Si-substituted InSb (F-43m, 3.12% Si occupancy on the In site, 4.5×10²⁰ cm⁻³), periodic impurity array (q = 0), undoped r2SCAN+rVV10 latt. params., w/o SOC; HSE06 on r2SCAN geometries (remark: not checked against measurements); n/ND: 1; calculated band gap of the pristine host: 0.317 eV
sinoite (Si2N2O), C_{N}–N_{O} complex, charge +1, spin 1/2, about C1 symmetry, nucleus: O with 2 Si at 1.61 to 1.62 Å, 4.95 Å from the atom with the most spin; PBEsol on HSE06 geometries; ¹⁷O isotropic hyperfine coupling constant: -1.91 MHz; ¹⁷O dipolar hyperfine coupling T (A∥ = a_iso + 2T): -0.28 MHz; ¹⁷O nuclear quadrupole coupling e²Qq/h: -4.99 MHz; net unpaired spin inside the atomic Voronoi polyhedron: 0.002 electrons
initially bare MgO(100), then modified (O replaced by 2 Cl: 2.8 per nm²), recoil ejection of Mg from the surface, kick along the outward normal to the Mg atom, which has 1 Mg-O and 3 Mg-Cl bonds to the surface and lies 0.40 Å below the highest atom, 1.41 nm² cell at 0 K; r2SCAN molecular dynamics (remark: not checked against measurements); min. recoil energy required for ejection: 10.6 eV; recoil threshold energy normalised by the frozen-atom removal energy: 1.08
rearranged form of amorphous Al2O3 with F, recoil ejection of AlF from the surface, kick along the outward normal to the group AlF as a whole, which has 3 Al-O bonds to the surface and whose Al lies 1.40 Å below the highest atom, 1.11 nm² cell at 0 K, one trajectory after a recoil of 18.28 eV; r2SCAN molecular dynamics (remark: a learned potential made the glass); maximum restoring force on AlF: 7.04 eV/Å; Δz of AlF at F_max: 1.20 Å; polar ejection angle θ of AlF at the moment of escape: 35 °; lateral KE of the ejected AlF as it comes clear: 1.18 eV; internal kinetic energy E_kin,int of AlF on clearing the surface: 0.23 eV; Ek(slab) when the AlF gets clear of the surface: 1.94 eV
GaF3(01-12) at its fivefold site, ligand transfer F* + AlCl(CH3)2 → CH3* + AlFCl(CH3), which hands CH3 to a top Ga atom (originally bonded to 5 F), cell area 2.01 nm²; RPBE//r2SCAN+rVV10 (remark: not checked against measurements); energy of the deepest well located, relative to the separated reactants: -1.81 eV; ΔEr from the lowest-energy bound state found to the separated products: 1.49 eV
a-InZnO (In:Zn = 1:2), Zn atom (bonded to 4 O at 1.86 to 2.03 Å), defect-free, melt-quenched sample 6; HSE06 on r2SCAN geometries (remark: such values missed their lab check; a learned potential made the glass); ⁶⁷Zn C_Q: 29.8 MHz
gas-phase dissociative electron attachment e⁻ + Te(NH2)(OtBu) → Te(NH2)⁻ + OtBu; CCSD(T)//ωB97X-D3(BJ) (remark: not checked against measurements); thermodynamic threshold energy at 0 K: 0.90 eV
beta-Ga2O3 (C2/m), point defect Rh_{Ga}, charge +1, spin 1/2, on the Ga site with 6 O at a mean 2.00 Å, about Cs symmetry, nucleus: Ga with 6 O at 1.92 to 2.10 Å, 3.08 Å from the atom with the most spin, mean of 2 alike; DD-PBE0 on HSE06 geometries; nuclear quadrupole coupling constant (NQCC) of gallium-69: 12.6 MHz; net unpaired spin inside the atomic Voronoi polyhedron: -0.001 electrons